r2SCAN+rVV10 gives a freestanding HfO2 thin film with (111) orientation and 5 cation layers derived from the R3 bulk structure (indexed on a 5.1 × 5.1 × 5.1 Å cell, with 1 HF taken up on each face per 44 Å² cell, faces named by its polarization as cut) (remark: not checked against measurements; the film left that phase as it relaxed, and what it became depends on the search) a mean bond length of F bound to 1 cation (at the polarization's negative face) of 1.94 Å, a mean Bader charge of F bound to 1 cation (at the polarization's negative face) of -0.72 e, a mean bond length of O bound to 3 cations (at the polarization's negative face) of 2.15 Å, a mean Bader charge of O bound to 3 cations (at the polarization's negative face) of -1.32 e, a mean bond length of O bound to 4 cations (at the polarization's negative face) of 2.21 Å and a mean Bader charge of O bound to 4 cations (at the polarization's negative face) of -1.34 e.